DFT results

## an isolated pair of neutral F and Bi atoms, lowest electronic state found, classical scattering by the repulsive part of the potential, by centre-of-mass energy
scalar-relativistic PBE0 results
remark: not checked against measurements
MTCS at 100 eV: 3.55 Å²
MTCS at 300 eV: 2.17 Å²
MTCS at 1000 eV: 1.11 Å²
MTCS at 3000 eV: 0.542 Å²

## intermetallic BaPtIn2 (space group #63), r2SCAN-relaxed structure, a < c < b
PBEsol results
G/A (ballistic) across (111): 0.351 ×10¹⁵ S/m²

## H2 on Si-terminated tetragonal MoSi2(112) with 16.9 preadsorbed F atoms per nm², lateral cell area: 1.24 nm²
optB88-vdW//rev-vdW-DF2 results
remark: the same calculation in rev-vdW-DF2 missed its lab check on clean surfaces; the surface itself rearranges; may include a further rebuilding of the surface
adsorption energy E_ads (negative = bound): -0.12 eV
adsorption energy difference from the bare surface (positive if weaker): -0.04 eV

## a-InGaZnO (In:Ga:Zn = 4:2:3), O atom (of a hydroxyl; neighbours Zn at 1.93 Å (which has 4 O), Zn at 2.20 Å (4 O), In at 2.37 Å (3 O); H at 0.994 Å; 0.99 Å from the defect) at interstitial H (charge -1; as a hydroxyl; nearest metals Zn at 2.5 Å, Zn at 2.5 Å, In at 2.6 Å, In at 2.9 Å and In at 3.0 Å)
HSE06 on r²SCAN geometries results
remark: such values missed their lab check; a learned potential made the glass; it may ionize in a larger cell; metals trap two of the electrons, and in HSE06 such forms are almost never as stable as charge +1
¹⁷O NMR quadrupolar coupling parameter C_Q: -4.53 MHz
η (EFG): 0.30

## bare Ru(0001) surface, Al atom (bonded to O and 2 C, and to 3 Ru of the surface) of intact adsorbed AlMe2(OiPr), adsorbate coverage of 0.99 per nm²
r²SCAN ΔSCF on r²SCAN+rVV10 geometries results
remark: its lab check passed, but had no case like this; its calibration, in a metal, may not carry over; at best metastable, as a reacted form is lower
Al 2p3/2 core-level binding energy relative to E_F (calibrated against one experimental peak): 72.85 eV

## the reaction Co(iPr-amd)* + H* → Co* + HiPr-amd* on Si-terminated CoSi2(111), HiPr-amd: N,N'-diisopropylacetamidine, iPr-amd: N,N'-diisopropylacetamidinate
r²SCAN+rVV10//rev-vdW-DF2 results
remark: the same calculation in rev-vdW-DF2 missed its lab check; the saddle is only one stage's, and another may be higher; DFT didn't follow the whole path
activation energy relative to the separately adsorbed reactants: 1.07 eV

## InGaZnO4 in the amorphous phase, O atom (neighbours Ga at 1.80 Å (which has 4 O), Ga at 1.90 Å (5 O), Zn at 1.93 Å (4 O); 3.62 Å from the defect) at an O vacancy holding one H (charge -1; as H on metal; the missing O was bonded to 2 In, 1 Ga and 1 Zn; nearest metals In at 2.1 Å, Ga at 2.1 Å, Zn at 2.2 Å, In at 2.3 Å and Zn at 3.3 Å)
LAK ΔSCF on r²SCAN geometries results
remark: not checked against measurements; a learned potential made the glass; it may ionize in a larger cell; metals trap two of the electrons, and in HSE06 such forms are almost never as stable as charge +1; without the cell's charged background, about 0.2 eV higher per unit of positive charge
O 1s chemical shift in binding energy, referenced to the average of all O sites in the defect-free film: -0.03 eV

## isolated K⁰–Zr⁰ atom pair, lowest-energy state found, classical scattering from the repulsive branch, as a function of c.m. collision energy
scalar-relativistic MP2 results
remark: not checked against measurements
MTCS at 100 eV: 4.28 Å²
MTCS at 300 eV: 2.53 Å²
MTCS at 1000 eV: 1.27 Å²

## phosphorus-doped oxide (PSG) with 1 P per 8 Si (Si32P4O74 cell), reaction Si-O + HF → Si-F + H-O of one molecule with one Si-O bond, attack on Si bonded to 4 O, cleaving one typical 1.6 Å bond to O that bridges 2 Si at 156°
rev-vdW-DF2 on r²SCAN+rVV10 geometries results
remark: barely checked against measurements; the glass is a bond-switching model; probably about 0.2 eV too low, to judge by coupled cluster on molecules
E(TS) − E(free molecule) − E(empty glass): 1.15 eV
barrier height from the molecule's lowest-energy configuration adjacent to the bond: 1.59 eV

## gas-phase reaction [InMe2(NEtMe)]2 → 2 InMe2(NEtMe)
PBE0-D3(BJ) results
remark: not checked against measurements
enthalpy of dissociation at 298 K: 197.5 kJ mol⁻¹
entropy of reaction at 298 K and 1 bar: 236 J/(mol K)

## ordered Hf0.5Zr0.5O2 (space group #7), H_i–F_O, polar orthorhombic phase, Hf and Zr in alternate (001) planes, charge 0, at a 3-fold site of O, C1 symmetry, local vibrational mode: the 3rd highest of 3
RPBE at r²SCAN's lattice results
harmonic frequency calculated in the 96-atom host supercell with one k-point: 1025 cm⁻¹

## Al(C2H5)Cl2* → AlCl2* + C2H5* on Al/Co-terminated CoAl(110)
harmonic transition-state theory on rev-vdW-DF2 results
remark: this method missed its lab check on barriers
200 °C forward rate constant, log10(k/s⁻¹): 7.6
300 °C forward rate constant, log10(k/s⁻¹): 8.3
400 °C forward rate constant, log10(k/s⁻¹): 8.8
lg(k_rev/s⁻¹) at 300 °C, site-normalised, unit coverages: 6.1
common logarithm of the reaction probability per molecule striking the surface from the gas at 300 °C: 0.0